Computed values

Hf$_{4}$ZrAl (space group No. 174)
functional: PET-OMAD-S (machine-learned potential)
bulk modulus: 100 GPa

Pd$_{3}$In$_{2}$S$_{2}$ (space group No. 166)
functional: DFT-PBEsol
density of states within about 0.4 eV of the Fermi level: 0.426 states/eV per atom

CaRhSn$_{2}$ (space group No. 63), (001) slab, 11.2 Å film
functional: SCAN+rVV10
remark: doubtful: it includes the strain energy of another functional's geometry
surface energy: 1.13 J/m2

La2IrAg (space group R-3m), (11-20) surface, 6.3 Å film
functional: HISS
remark: doubtful: it includes the strain energy of another functional's geometry
surface energy: 0.95 J/m2

Pd$_{5}$Ag$_{3}$ (space group No. 65)
functional: DFT-PBEsol
bulk modulus: 168 GPa

InAlTe$_{2}$ (space group No. 160), (11$\bar{2}$0) slab, 10.1 Å film
functional: BEEF-vdW
ionization potential: 4.92 eV

Cu$_{5}$AlZnGa (space group No. 42)
functional: DFT-PBEsol
remark: doubtful: the cell and its end members may not have kept one structure
energy of mixing from Cu5Zn2Ga and Cu5Al2Ga in the I4/mmm structure: -2.007 meV/atom

Ni$_{4}$ZnAl$_{3}$ (space group No. 123), aluminum-site gallium (site 1 of 2), 1 in 12
functional: DFT-PBEsol
density of states within about 0.4 eV of the Fermi level: 0.476 states/eV per atom

Sr$_{2}$LaFe$_{3}$O$_{9}$ (space group No. 164), neutral iron vacancy (site 2 of 2), 45-atom cell
functional: DFT-r2SCAN
mean outward shift of the defect site's first shell of neighbours: 0.175 Å
largest shift of a host atom: 0.184 Å

Y$_{2}$Rh$_{2}$Zn (space group No. 15), (010) slab, 8.0 Å film
functional: DFT-HSE06
calculated band gap: 0.00 eV

YWO$_{4}$ (space group No. 65)
functional: vdW-DF-C09
density of states within about 0.4 eV of the Fermi level: 0.429 states/eV per atom

Sc$_{2}$ZnGa (space group No. 123), gallium-site lead, 1 in 8
functional: r2SCAN+SOC
density of states within about 0.4 eV of the Fermi level: 0.571 states/eV per atom

wakefieldite (YVO$_{4}$), yttrium-site dysprosium, 1 in 6
functional: DFT-PBEsol
substitution energy: 0.56 eV

Y$_{2}$Rh$_{2}$Au (space group No. 127), (100) slab, 3.6 Å film
functional: TM
remark: doubtful: it includes the strain energy of another functional's geometry
surface energy: 1.64 J/m2

chalcopyrite ZnSnSb$_{2}$
functional: DFT-PBEsol
remark: doubtful: the k-points may have missed a band edge, or a crossing of bands
calculated gap between filled and empty levels: 0.022 eV

MgCdHgTe$_{3}$ (space group No. 115), cadmium-site vanadium, 1 in 4
functional: PBEsol+DMFT
largest lasting moment of a d shell in the paramagnet: 2.983 μB
largest instantaneous moment of a d shell: 3.114 μB

BaYZn$_{2}$Ge$_{2}$, (11$\bar{2}$0)-oriented film, about 8 Å thick (on the ordered crystal's own axes), with Li for the outermost Zn
functional: DFT-r2SCAN
work function: 2.71 eV

CsCl$_{2}$ (space group No. 12), (010) slab, 7.1 Å film
functional: DFT-HSE06
electron affinity: 3.62 eV

HfSnSi$_{2}$O$_{8}$ (space group No. 65), neutral oxygen vacancy (next to 2 Si), 24-atom cell
functional: TASK
calculated widest gap near the Fermi level: 1.663 eV
calculated gap between filled and empty levels: 1.179 eV

Na$_{2}$H$_{6}$PtO$_{6}$ (space group No. 147), atomically thin sheet, 2 layers
functional: HSE06+D3
calculated band gap: 4.82 eV

Sn$_{2}$Pt$_{2}$S$_{3}$Se$_{5}$ (space group No. 156), platinum-site gallium (next to 6 Se), 1 in 6
functional: mTASK
density of states within about 0.4 eV of the Fermi level: 0.152 states/eV per atom

LaAuO$_{3}$ (space group No. 11), (100) slab, 3.8 Å film
functional: DFT-PBEsol
calculated band gap: 1.66 eV

TiNbRu$_{2}$ (space group No. 123)
functional: r2SCAN+D3(BJ)-ATM+SOC
remark: doubtful: it includes the strain energy of another functional's geometry
formation energy: -0.54 eV/atom

NbPtCu$_{4}$ (space group No. 216), copper-site zinc, 1 in 16
functional: r2SCAN+SOC
remark: doubtful: it includes the strain energy of another functional's geometry
substitution energy: -0.21 eV

InAl4N2P3 (space group R3m), (11-20) surface, 5.5 Å film
functional: DFT-PBEsol
calculated smallest direct gap: 0.676 eV

BaSr3CaZn (space group I4/mmm)
functional: DFT-PBEsol
calculated band gap: 0.00 eV

Hf$_{3}$Nb$_{4}$C$_{2}$N$_{5}$ (space group No. 1)
functional: r2SCAN+rVV10
density of states within about 0.4 eV of the Fermi level: 0.325 states/eV per atom

Ta$_{4}$SiSe$_{8}$ (space group No. 216)
functional: DFT-PBEsol
density of states within about 0.4 eV of the Fermi level: 0.576 states/eV per atom

NaSrTa$_{2}$O$_{6}$ (space group No. 65), neutral hydrogen in an interstitial position, 30-atom cell
functional: HSE03+SOC
density of states within about 0.4 eV of the Fermi level: 0.141 states/eV per atom

Mg$_{5}$In$_{6}$Al (space group No. 71)
functional: DFT-HSE06
remark: doubtful: it includes the strain energy of another functional's geometry
formation energy: -0.07 eV/atom

Sn$_{4}$BiTe$_{5}$ (space group No. 87), tellurium-site selenium (next to 1 Bi and 5 Sn), 1 in 15
functional: DFT-r2SCAN
substitution energy: -0.18 eV

Ba$_{2}$Pb (space group No. 62), (001) slab, 5.3 Å film
functional: DFT-PBEsol
work function: 1.87 eV